| Formula | Symmetry | Case | lab value | Method | Remark | Result |
|---|---|---|---|---|---|---|
| orthorhombic NbVS$_{4}$ (010) surface | Cmmm | 16.6-Å-thick slab | - | vdW-DF-cx | - | density of states within about 0.2 eV of the Fermi energy 0.606 states/eV per atom |
| monoclinic InS | C2/m | 2D form, 2-layer | bulk InS (orthorhombic, Pnnm): band gap 1.9 eV | HSE06@PBE | - | calculated electronic band gap 2.66 eV |
| MoSeTe | - | 2D form | - | rSCAN | doubtful | ionization potential (IP) 5.75 eV |
| SbGaSe2Te | R3m | Pb substituting for Sb, 1 in 7 | - | PBE+D3(BJ) | - | lattice parameter a 3.925 Å; lattice parameter c 28.24 Å; mean distance between the dopant and its 6 nearest neighbours 3.025 Å; atomic volume change ΔΩ/Ω$_{0}$ 0.498 % |